[DFT (PBE)] zirconium nitride [P63/mmc], (10-10) surface, t_film = 5.5 Å: mean nearest-neighbor separation = 2.207 Å, distance between the top and bottom atomic planes of the slab = 4.069 Å, shortest interatomic distance d_min = 2.186 Å
[DFT (PBEsol)] titanium arsenide [P63/mmc], (11-20) surface, t_film = 5.4 Å: mean nearest-neighbor separation = 2.440 Å, distance between the top and bottom atomic planes of the slab = 4.035 Å, shortest interatomic distance d_min = 2.395 Å
[DFT (r2SCAN)] strontium gallium tantalate [I4/m], (1 0 0) surface, t_film = 11.1 Å: mean nearest-neighbor separation = 2.031 Å, distance between the top and bottom atomic planes of the slab = 10.47 Å, shortest interatomic distance d_min = 1.810 Å
[DFT (PBEsol)] Th2CoN3 [Immm], (1 0 0) surface, t_film = 3.5 Å: mean nearest-neighbor separation = 2.038 Å, distance between the top and bottom atomic planes of the slab = 2.276 Å, shortest interatomic distance d_min = 1.892 Å